Relaxed structures from a DFT study of these cases, among others:
- the reaction CaBr* + F* + HBr(g) → CaBr2* + HF(g) at a top Ca atom (originally bonded to 7 F) on CaF2(111)
- the reaction CaBr2* → Ca vacancy + CaBr2(g) at a top Ca atom (originally bonded to 7 F) on CaF2(111)
- the reaction Ca* + 2 F* → Ca vacancy + CaF2(g) at a top Ca atom (originally bonded to 7 F) on CaF2(111)
- the reaction Ca* + 2 F* + 2 HBr(g) → Ca vacancy + CaBr2(g) + 2 HF(g) at a top Ca atom (originally bonded to 7 F) on CaF2(111)
- the etch reaction CaF2(s) + 2 HBr(g) → CaBr2(g) + 2 HF(g) of bulk CaF2 (Fm-3m)
- the reaction CaBr* + F* + SiBr4(g) → CaBr2* + SiFBr3(g) at a top Ca atom (originally bonded to 7 F) on CaF2(111)
- the reaction Ca* + 2 F* + 2 SiBr4(g) → Ca vacancy + CaBr2(g) + 2 SiFBr3(g) at a top Ca atom (originally bonded to 7 F) on CaF2(111)
- a top Ca atom (originally bonded to 7 F) carrying 1 Br (the surface has 1 F fewer) on CaF2(111)

They can include metastable forms and reference structures, such as a clean host or a free molecule. Learned potentials proposed many of the starting structures, and made any amorphous part.

A slab (2 Br, 36 Ca and 70 F atoms), relaxed in r2SCAN+rVV10 with the first 24 atoms held:
108
Lattice="13.2681 0 0 6.634 11.4905 0 0 0 27.5" pbc="T T F"
F -0.001 0 6.001
F 6.634 0 6
F 3.317 1.915 6
F 9.951 1.915 6.001
F 6.633 3.83 6
F 13.267 3.83 6.002
F 3.317 5.744 6
F 9.951 5.745 6
F 6.634 7.66 6.001
F 13.268 7.66 6.001
F 9.951 9.575 6.001
F 16.585 9.576 6.001
Ca 2.211 -0.001 6.802
Ca 8.845 0 6.802
Ca 5.528 1.914 6.802
Ca 12.162 1.915 6.802
Ca 2.211 3.83 6.802
Ca 8.845 3.83 6.802
Ca 5.528 5.745 6.802
Ca 12.162 5.745 6.802
Ca 8.845 7.66 6.802
Ca 15.479 7.66 6.802
Ca 5.528 9.575 6.802
Ca 12.162 9.575 6.802
F 11.049 -0.001 7.588
F 1.106 1.904 7.595
F 7.739 1.92 7.588
F 4.426 3.836 7.586
F 11.06 3.831 7.585
F 7.74 5.748 7.585
F 14.381 5.738 7.587
F 11.064 7.662 7.599
F 17.688 7.659 7.584
F 7.737 9.582 7.6
F 14.363 9.573 7.595
F 11.057 11.484 7.607
F 5.524 1.91 9.13
F 12.166 1.911 9.127
F 2.223 3.807 9.131
F 8.855 3.849 9.132
F 12.172 5.733 9.132
F 5.54 5.762 9.129
F 8.851 7.671 9.132
F 15.475 7.661 9.128
F 18.78 9.575 9.133
F 15.454 11.487 9.133
F 12.156 9.578 9.153
F 8.852 11.488 9.155
Ca 11.032 -0.001 9.909
Ca 1.113 1.895 9.938
Ca 7.736 1.929 9.91
Ca 4.435 3.836 9.91
Ca 11.065 3.829 9.916
Ca 14.387 5.725 9.909
Ca 7.749 5.763 9.918
Ca 11.069 7.661 9.933
Ca 17.685 7.667 9.916
Ca 7.735 9.587 9.933
Ca 14.35 9.573 9.937
Ca 11.051 11.483 9.959
F 6.615 0.026 10.741
F 3.348 1.913 10.74
F 9.947 1.922 10.683
F 6.64 3.844 10.687
F 13.287 3.792 10.718
F 3.327 5.745 10.687
F 9.971 5.773 10.722
F 13.284 7.628 10.706
F 6.647 7.691 10.722
F 9.94 9.556 10.737
F 16.542 9.572 10.719
F 19.863 11.488 10.708
F 10.992 0 12.228
F 7.753 1.962 12.232
F 11.059 3.831 12.226
F 4.456 3.865 12.234
F 14.405 5.692 12.226
F 7.747 5.757 12.229
F 17.69 7.663 12.225
F 1.153 1.827 12.284
F 11.125 7.702 12.297
F 14.273 9.572 12.284
F 7.743 9.655 12.297
F 11.018 11.427 12.353
Ca 13.123 0 13.049
Ca 9.938 1.945 13.027
Ca 13.291 3.78 13.046
Ca 6.664 3.882 13.032
Ca 3.349 5.749 13.029
Ca 9.975 5.737 13.048
Ca 6.615 7.678 13.048
Ca 16.528 9.569 13.046
Ca 6.672 0.098 13.072
Ca 3.381 1.997 13.071
Ca 13.34 7.535 13.05
Ca 9.899 9.485 13.087
F 8.846 0.039 13.809
F 12.116 1.925 13.795
F 5.569 1.987 13.802
F 2.24 3.852 13.808
F 8.859 3.856 13.832
F 12.191 5.675 13.805
F 5.543 5.771 13.832
F 8.819 7.612 13.791
F 15.511 7.626 13.796
F 18.721 9.563 13.805
Br 2.121 0.04 14.894
Br 12.243 9.52 14.895

A molecule (2 Br and 1 Ca atoms), relaxed in r2SCAN+rVV10:
3
pbc="F F F"
Ca 0.021 0.012 0.017
Br 1.788 -0.766 -1.729
Br -1.81 0.755 1.712
